First-principles data

With binary-encounter-Bethe (BEB) theory on G0W0 levels//ωB97X-D3(BJ), we obtain for gaseous Ta(NtBu)(NEtMe)3 (name: (tert-butylimido)tris(ethylmethylamido)tantalum (TBTEMT)) (remark: not checked against measurements) an electron-impact total ionization cross section (TICS) at 50 eV of 53.1 Å², an electron-impact total ionization cross section (TICS) at 70 eV of 55.8 Å², an electron-impact total ionization cross section (TICS) at 100 eV of 53.9 Å², an electron-impact total ionization cross section (TICS) at 200 eV of 42.4 Å², an electron-impact total ionization cross section (TICS) at 500 eV of 24.7 Å² and an electron-impact total ionization cross section (TICS) at 1000 eV of 14.9 Å². Calculations on P trapped at a vacancy of W in WC [P-6m2] (P next to 3 C and 1 W, including the vacancy's formation, P taken from PH3 with release of H2, removed W referred to the pure element) with PBEsol on rescaled r2SCAN geometries (remark: not checked against measurements) yield a solution energy without ZPE correction of 5.35 eV and an impurity solution energy after r2SCAN zero-point correction of 5.17 eV. With HSE06, we obtain for an O vacancy with added 2 H near the interface of SiO2 on the polar faces of GaN (0.7 Å into the amorphous SiO2 from interface 1, the Ga face, (0001), of GaN against SiO2) (remark: one site in one model; not checked against measurements) an energy of reaction for passivation, with the atomic chemical potential fixed by H2 molecules and E_F at the centre of the GaN band gap (negative if energy is released) of -1.51 eV. With HSE06, we obtain for a Mn-for-Al substitution (Mn_Al) in wurtzite AlN (charge -1, spin 5/2, about C3v symmetry, nucleus: N with 3 Al at 1.84 to 1.85 Å and 1 Mn at 2.08 Å, 2.08 Å from the atom with the most spin) a ¹⁴N isotropic hyperfine coupling constant of 1.08 MHz, an axial part b of the ¹⁴N hyperfine interaction (A∥ = a_iso + 2b) of 0.23 MHz, a C_Q(¹⁴N) of -0.08 MHz, a spin density integrated over the atom's Voronoi cell of 0.069 electrons, a N_s↑ − N_s↓ in the atom's PAW sphere of 0.002 electrons and an atomic p spin population ρ_p (PAW sphere) of 0.020 electrons. With harmonic transition-state theory on rev-vdW-DF2, we obtain for the reaction Al(N(CH3)2)2(Cp)* → Al(N(CH3)2)(Cp)* + N(CH3)2* on Al-terminated D023-ZrAl3(110) (remark: this method missed its lab check on barriers) a log10 of the rate constant of the forward reaction in s⁻¹ at 200 °C of 8.7, a log10 of the rate constant of the forward reaction in s⁻¹ at 300 °C of 9.5, a log10 of the rate constant of the forward reaction in s⁻¹ at 400 °C of 10.1, a log10 k_b (s⁻¹ per site, unit coverages) at 300 °C of 3.2 and a log10 of the reactive sticking coefficient at 300 °C of 0.0. With HSE06, we obtain for interstitial H near the SiO2/Al0.25Ga0.75N interfaces on both polar faces (z = 2.6 Å into the Al0.25Ga0.75N from interface 2, Al0.25Ga0.75N N face (000-1) against SiO2, coordination 1 N (q = +1) and 3 Al (q = -1)) (remark: one site in one model; one charge is only metastable; the H stays a proton, with its electrons on the stack's own atoms; this method missed its lab check) a vertical charge transition level above the Al0.25Ga0.75N VBM (charge 0 → +1) of 2.66 eV, a relaxation energy after the vertical transition from charge 0 to +1 of 1.16 eV and a mass-weighted structural difference between the equilibrium geometries in charge states +1 and 0 of 2.9 amu^½ Å. With r²SCAN, we obtain for an H atom (neighbours Ga at 1.57 Å (which has 3 O); nearest O at 2.40 and 2.73 Å) at an O vacancy with one H 3.1 Å away (charge -1; as H on metal; the missing O was bonded to 3 Ga; the metals nearest to the vacant site are Ga at 1.6 Å, Ga at 2.3 Å, Ga at 2.6 Å, Ga at 3.0 Å and Zn at 3.2 Å) in amorphous In-Ga-Zn-O (In:Ga:Zn = 1:4:1) (remark: such values missed their lab check, which had only other elements; a learned potential made the glass; it may ionize in a larger cell; metals trap two of the electrons, and in HSE06 such forms are almost never as stable as charge +1; includes a lasting rearrangement of the glass) a C_Q(²H) of 0.079 MHz and an EFG tensor asymmetry of 0.17. With HSEsol, we obtain for the Mg-H pair (Mg_Al–H_i) in rhombohedral LaAlO3 (most stable geometry for each charge state) (remark: not checked against measurements) a transition level ε(0/2-) measured from the VBM of 4.54 eV. Calculations on an interstitial Ni atom (Ni_i) in bixbyite In2O3 [Ia-3] (in the most stable geometry along its diffusion pathway) with PBEsol (remark: not checked against measurements) yield a relaxation volume of the defect with charge +2, electron chemical potential at the VBM of 6.9 Å^3 and a relaxation volume of the defect with charge +2, electron chemical potential at the CBM of 17.5 Å^3. Calculations on an interstitial Al atom (Al_i) in quartz-type GeO2 (in the most stable geometry along its diffusion pathway) with PBEsol (remark: a rival form or path lies close; not checked against measurements) yield a relaxation volume of the defect with charge +3, electron chemical potential at the VBM of 0.0 Å^3 and a relaxation volume of the defect with charge +3, electron chemical potential at the CBM of 15.0 Å^3. Calculations on the reaction O-H* + WF6 → O-WF5* + HF (first ligand exchange) on hydroxylated β-Ga2O3 substrate, (010) face, OH site density 5.8 nm^-2 (terminal) and 5.8 nm^-2 (bridging) (1.37 nm² supercell) with r2SCAN+rVV10 (remark: this method missed its lab check on barriers; a higher saddle may lie on the way; a lower path may exist; a more strongly bound state lies off this path) yield a surface reaction barrier from the adsorbed reactant, E_act of 0.61 eV. With HSE06 on r2SCAN geometries, we obtain for an O atom (bonded to 3 In; 3.54 Å from the defect) at interstitial H (charge +1; as a hydroxyl; nearest metals In at 2.5 Å, Zn at 2.5 Å, In at 2.6 Å, In at 2.8 Å and In at 3.0 Å) in amorphous In-Ga-Zn-O (In:Ga:Zn = 4:1:1) (remark: such values missed their lab check; a learned potential made the glass) a ¹⁷O C_Q of 5.90 MHz. With optB88-vdW//rev-vdW-DF2, we obtain for N2H4* + F* → NH2NH* + HF* on Mo(321) (10.8 F/nm² precoverage) (supercell area of 1.11 nm²) (remark: the same calculation in rev-vdW-DF2 missed its lab check on clean surfaces' barriers) an E_a of the reverse step, with the products adsorbed apart as the reference of 0.55 eV. With PBEsol, we obtain for the band of the up-and-down vibration of H bonded to three Ru (mixed with the in-plane vibration of H bonded to three Ru; 3 modes per cell) at the reacting site after the step SiH3* → SiH2* + H* (earlier: SiH4 dissociates at its bond to H) on clean Ru(0001) (1.0 nm² surface cell) (remark: not checked against measurements; other bonds also changed, which the equation doesn't show; the product may have lower forms) an out-of-plane IR intensity per cell of 0.0 km/mol. Calculations on a V monomer on Fe(100) with RPBE (remark: functionals disagree on its spin) yield a nearest-neighbor Fe distance at the saddle point of the minimum-barrier hop of 2.11 Å, an adatom height at the transition state of the easiest hop, relative to the clean surface's outermost atom of 1.02 Å, a Bader charge at the transition state of the lowest-barrier hop of 0.51 e and a magnitude of the adatom's Hirshfeld spin moment at the transition state of the lowest-barrier hop of 1.96 μB. Calculations on an O vacancy with extra N near the Si(001)/SiO2 interface, model 3 (distance from interface 1 into the Si: 0.3 Å) with HSE06 (remark: one site in one model; includes a wider rearrangement of the stack; its depth differs with its charge; not checked against measurements) yield an E_bind (isolated N atom reference, E_F = E_VBM(Si), > 0 if bound) of 6.27 eV. With r²SCAN, we obtain for Si migration by the vacancy mechanism in ZrSi2 [Cmcm] (self-diffusion, axes c < a < b) (remark: not checked against measurements; activation energies built on it missed their lab check) a migration energy along [001] of 1.35 eV and an upper limit on the migration energy for diffusion in all three dimensions of 1.58 eV. With HSE06 ΔSCF on r2SCAN+rVV10 geometries, we obtain for a surface Zr atom (bonded to 6 O, and to N of the adsorbate; 1.5 Å below the adsorbate-free surface's top heavy atom) beside intact adsorbed NEt3 on hydroxylated monoclinic ZrO2(-111), with 4.5 bridging OH per nm² (coverage 0.75 per nm²) (remark: its lab check passed, but had no case like this; less sure for a transition metal in a compound) a Zr 3d5/2 core-level shift with respect to the substrate line of -0.15 eV. With r²SCAN, we obtain for an O atom (bonded to 2 Ga and 1 Zn; 3.80 Å from the defect) at an O vacancy holding two H (charge +2; as one H on metal and a hydroxyl; the missing O was bonded to 2 Ga and 1 Zn; nearest metals Ga at 1.9 Å, Ga at 1.9 Å, Ga at 3.5 Å, Zn at 3.8 Å and Ga at 3.8 Å) in a-GaZnO (Ga:Zn = 1:1) (remark: such values missed their lab check; a learned potential made the glass; includes a lasting rearrangement of the glass) a ¹⁷O C_Q of 5.18 MHz and an EFG tensor asymmetry of 0.56. With r²SCAN, we obtain for Ce on Ge's site in GeSi3 [P-4m2] (an ordered alloy) (remark: may be far off, from a poor partition) a QTAIM charge of the Ce atom with the defect in the +1 charge state of 1.36 e and a QTAIM charge of the Ce atom with the defect in the -1 charge state of 1.45 e. With LAK on r2SCAN geometries, we obtain for an O atom (bonded to 1 In and 2 Ga; 3.62 Å from the defect) at an O vacancy with one H 3.3 Å away (charge -1; as H on metal; the missing O was bonded to 1 In and 2 Ga; the metals nearest to the vacant site are In at 1.5 Å, Ga at 1.7 Å, Ga at 2.7 Å, Ga at 3.5 Å and In at 3.7 Å) in a-InGaO (In:Ga = 1:1) (remark: such values missed their lab check; a learned potential made the glass; metals trap two of the electrons, and in HSE06 such forms are almost never as stable as charge +1) a ¹⁷O C_Q of 5.20 MHz. Calculations on polar orthorhombic (Pca21) HfO2 with uncompensated vacancies on 3.12% of the O sites ((001) film at -2% biaxial strain, Hf32O62 cell, uniform polarization reversal with oxygen crossing the cation planes, through Pbcm) with r2SCAN+rVV10 (remark: not checked against measurements) yield a ferroelectric switching energy barrier of 135.2 meV per formula unit, a ΔE(reversed − initial), same dopant site occupancy of 0.0 meV per formula unit and a P_s = ΔP/2 along the c axis of 66.3 μC cm⁻². With r2SCAN+rVV10, we obtain for the etch step (*Ge)GeCl3 + Cl2(g) → *GeCl + GeCl4(g) (Cl2 breaking the last Ge-Ge back bond; once the site has reacted with 2 HCl) on Ge(111), with one H on each top Ge atom (1.25 nm² cell) (remark: its k-points omit Γ, so the gap may be too wide; may include the relief of strain in an etched pit) a highest occupied energy level of the slab relative to vacuum after the reaction step and removal of any gaseous product of -4.96 eV and a slab LUMO energy vs. vacuum after reaction, with any gas-phase product removed of -3.44 eV. Calculations on BCl3 on the fully Si–F terminated Si(111) surface (coverage 0.87 per nm², reacted: split into BFCl2 (with F from the surface, unbound) and Cl (on Si), 1 B-Cl bond opened) with r2SCAN+rVV10 (remark: not checked against measurements; an idealized termination; other products may be lower) yield an adsorption energy with surface reaction, referenced to the gas-phase molecule (exothermic negative) of -0.70 eV. Calculations on a near-interface Si2O≡Si• center with added Cl in HfSiO4/Si(001) (distance from interface 1 0.7 Å, within Si, upper (001) face adjoining HfSiO4) with HSE06 (remark: one site in one model; the site was built around H, so may be tight; a lower structure may be missing; not checked against measurements) yield a binding energy with respect to atomic Cl (positive = exothermic binding), q = 0 → 0 of 3.87 eV, an E_bind (isolated Cl atom reference, E_F = E_VBM(Si), > 0 if bound) of 3.51 eV, a Cl detachment energy to a free atom (electron chemical potential at Si midgap, positive if bound) of 3.87 eV and an E_bind (isolated Cl atom reference, E_F = E_CBM(Si), > 0 if bound) of 3.80 eV. Calculations on the gas-phase ion-pair formation e⁻ + SbH2(NEt2) → SbH2⁻ + NEt2⁺ (rearranged) + e⁻ with B2GP-PLYP-D3(BJ)//ωB97X-D3(BJ) (remark: not checked against measurements) yield a 0 K thermochemical threshold energy of 5.84 eV. Calculations on a Zn atom (bonded to 5 O at 1.94 to 2.33 Å) in amorphous In-Ga-Zn-O (In:Ga:Zn = 5:1:6) (defect-free quenched configuration #5) with r²SCAN (remark: such values missed their lab check; a learned potential made the glass) yield a ⁶⁷Zn quadrupolar coupling constant C_Q of -23.0 MHz and an EFG tensor asymmetry of 0.61. With rev-vdW-DF2, we obtain for CH3CCH2N(CH3)CH3 adsorbed on Al-terminated NiAl(100) a net QTAIM charge on the adsorbate of -1.55 e, a ΔWF on adsorption, 1.0 nm² per adsorbate of -0.87 eV and an upper end of the adsorbate's harmonic vibrational spectrum of 3022 cm-1. With r2SCAN-D4/SMD//B3LYP-D4, we obtain for hydrolytic cleavage of the gallium–nitrogen bond of the GaN model compound GaF2(H2O)-NHGa(OH)2(H2O) by H2O in an aqueous medium (hydrolyzed in pure water, 3 more waters included explicitly) (remark: this method missed its lab check; includes the metal's uptake of water; the metal may hold too few waters; forms with a further bridge, which can be much lower, were left out) a Gibbs free energy of association of the separated reactants into the reactant complex at 25 °C of -21.0 kJ mol⁻¹, a ΔG‡ (Ga–N cleavage, 25 °C, vs. separated reactants) of 37.9 kJ mol⁻¹ and a Gibbs energy ΔG of the post-reactive complex relative to the reactants at infinite separation (25 °C) of -32.6 kJ mol⁻¹. With ωB97M-V/SMD//B3LYP-D4, we obtain for the aqueous cleavage of the Si-C bond of Si(OH)2-CH2 in the ring Si(OH)2CH2(SiH2CH2) (a cluster model of SiC or SiCO) by HF2⁻ (3 additional explicit H₂O, etchant at 1 mol L⁻¹, associative reaction path) (remark: this method missed its lab check) a ΔE_elec of the reactant complex vs. separated reactants of -44.7 kJ mol⁻¹, an electronic energy of the first transition state (Si-F bond formation) relative to the separated reactants of -11.5 kJ mol⁻¹, an electronic energy change on forming the intermediate adduct from the isolated reactants of -20.7 kJ mol⁻¹, an electronic energy change from the separated reactants to the second transition state, in which the Si–C bond is cleaved and 2 H transfers take place of 5.5 kJ mol⁻¹ and an electronic energy ΔE of the product complex referenced to the free reactants of -232.2 kJ mol⁻¹. Calculations on a Mn-for-Al substitution (Mn_Al) in GaAl3P4 [P-43m] (ordered phase of the alloy) with r2SCAN with HSE06 band edges (remark: such peaks were too low in GaN; this method missed its lab check on levels) yield a PL band maximum ħω_max for radiative capture of a CBM electron in charge state 0 of 1.24 eV. With ωB97X-V, we obtain for the transition state of the gas-phase ligand exchange Ru(acac)2(CO)2 + SiH2I2 → Ru(acac)I(CO)2 + SiH2IOC(CH3)(CHC(CH3)(O)) (singlet path; acac: acetylacetonate) an absolute frequency of the imaginary mode of 63 cm-1 and an overall charge on the first reactant's atoms by Hirshfeld (stockholder) partitioning of 0.46 e.